Within RPA@r²SCAN, orthorhombic VCrW in Fmm2, orthorhombic is found to have an energy of mixing from V2W and Cr2W in the I4/mmm structure of -76.98 meV/atom.